Computed values

Compound & Symmetry & System & Method & Remark & Result \\
\hline
CaMg$_2$PBi & P3m1, #156 & +2.4% biaxial strain in the (11-20) plane & LAK & - & hole mass (harmonic mean over directions) 0.212 m_e; energy relative to the unstrained cell 8.224 meV/atom; mean in-plane stress, positive in tension 2.046 GPa \\
SnPBr & P3m1, #156 & - & TPSS & doubtful & hole mass (harmonic mean over directions) 0.630 m_e \\
YSc2N3 & P-3m1 & - & DFT-r2SCAN & - & hole mass (harmonic mean over directions) 0.359 m_e; shear modulus (Hill average) 146.8 GPa; Young's modulus (Hill average) 351.5 GPa; elastic constant C11 387.8 GPa; elastic constant C12 99.05 GPa \\
rock-salt BaSe & - & +1.2% uniaxial strain along [111] & DFT-PBEsol & - & hole mass (harmonic mean over directions) 0.458 m_e; energy relative to the unstrained cell 0.656 meV/atom; uniaxial stress, positive in tension 0.506 GPa \\
ScAlO$_3$ (scandium aluminum oxide) & R$\bar{3}$, #148 & - & DFT-PBE & doubtful & hole mass (harmonic mean over directions) 1.961 m_e \\
Hf$_2$TiS$_6$ (hafnium titanium sulfide) & C2/m, #12 & +1% biaxial strain in the (001) plane & LAK & - & hole mass (harmonic mean over directions) 0.742 m_e \\
LiLu$_4$AlSe$_8$ (lithium lutetium aluminum selenide) & F$\bar{4}$3m, #216 & +2.4% biaxial strain in the (110) plane, other dimensions held & DFT-PBE & - & hole mass (harmonic mean over directions) 0.386 m_e \\
β-quartz SiO$_2$ & - & - & DFT-PBE & doubtful & hole mass (harmonic mean over directions) 3.038 m_e \\
SrAl$_2$HfO$_6$ (strontium aluminum hafnium oxide) & P4/mmm, #123 & - & DFT-PBEsol & doubtful & hole mass (harmonic mean over directions) 1.775 m_e \\
LiCu$_7$O$_4$ (lithium copper oxide) & C2/m, #12 & - & DFT-PBEsol & - & hole mass (harmonic mean over directions) 0.446 m_e \\
W$_4$S$_5$Te$_3$ & Cm, #8 & - & optB88-vdW & - & hole mass (harmonic mean over directions) 0.862 m_e \\
NaHHf$_2$O$_5$ & Cm, #8 & - & r²SCAN+D3(BJ) & doubtful & hole mass (harmonic mean over directions) 1.574 m_e \\
LaLuO$_3$ (lanthanum lutetium oxide) & P6$_3$/mmc, #194 & - & DFT-PBEsol & - & hole mass (harmonic mean over directions) 2.563 m_e; shear modulus (Hill average) 60.21 GPa; Young's modulus (Hill average) 158.0 GPa; elastic constant C11 231.6 GPa; elastic constant C12 125.2 GPa \\
Sn9Si3O16 & C222 & +3% biaxial strain in the (001) plane & r²SCAN+rVV10 & doubtful & hole mass (harmonic mean over directions) 3.267 m_e \\
Ba$_3$CdF$_8$ (barium cadmium fluoride) & Pm$\bar{3}$m, #221 & - & PBE+D3(BJ) & - & hole mass (harmonic mean over directions) 3.264 m_e \\
CO$_2$ & P6$_2$22, #180 & - & mBJ & doubtful & hole mass (harmonic mean over directions) 2.304 m_e \\
LiC & Immm & +3% biaxial strain in the (010) plane & PBEsol+D3(BJ) & - & hole mass (harmonic mean over directions) 1.614 m_e; energy relative to the unstrained cell 6.239 meV/atom; mean in-plane stress, positive in tension 2.787 GPa \\
CuHFCl & R3m, #160 & +2% biaxial strain in the (0001) plane, other dimensions held & r²SCAN+D4 & doubtful & hole mass (harmonic mean over directions) 0.962 m_e \\
Li$_2$NbBiO$_6$ (lithium niobium bismuth oxide) & R$\bar{3}$, #148 & - & MS2 & - & hole mass (harmonic mean over directions) 1.950 m_e \\
B$_6$N$_5$As & R32, #155 & - & GFN1-xTB (tight binding) & - & hole mass (harmonic mean over directions) 0.637 m_e; shear modulus (Hill average) 79.70 GPa; Young's modulus (Hill average) 199.9 GPa; elastic constant C11 773.3 GPa; elastic constant C12 259.1 GPa \\
InScZnO4 & R3m & -1.6% biaxial strain in the (11-20) plane & DFT-PBEsol & doubtful & hole mass (harmonic mean over directions) 2.045 m_e \\
Ba$_2$SrTi$_3$O$_9$ (barium strontium titanium oxide) & Pm, #6 & - & vdW-DF-cx & doubtful & hole mass (harmonic mean over directions) 1.178 m_e \\
Hg$_2$BrI & I4mm, #107 & +1% biaxial strain in the (110) plane & DFT-PBEsol & - & hole mass (harmonic mean over directions) 0.628 m_e; energy relative to the unstrained cell 1.339 meV/atom; mean in-plane stress, positive in tension 0.664 GPa \\
KNaSeO4 & P-3m1 & - & AM05 & doubtful & hole mass (harmonic mean over directions) 4.088 m_e \\